Calculated properties

Q: What does rVV10 give for W₂Ti₂S₇Se (#156)?
A: The lowest optical phonon frequency at Γ (imaginary shown as negative) is 13.25 cm⁻¹.

Task: estimate the SevenNet-l3i5 (machine-learned potential) result for titanium silver fluoride (TiAgF₆) (#2).
Answer: lowest optical phonon frequency at Γ (imaginary shown as negative) 51.87 cm⁻¹

Task: estimate the PET-OMat-S (machine-learned potential) result for CaNi₄GeP₂ (#123).
Answer: lowest optical phonon frequency at Γ (imaginary shown as negative) 114.0 cm⁻¹

Task: estimate the PBEsol result for MgTlAsCl₆ (#149).
Answer: lowest optical phonon frequency at Γ (imaginary shown as negative) 37.32 cm⁻¹, average high-frequency dielectric constant 3.836, static refractive index n(0) averaged over directions 1.958 and optical anisotropy Δn (n_e − n_o) -0.038